optB88-vdW gives radium sulfide [Fm-3m, cubic] a mean atomic volume of 36 Å³ per atom.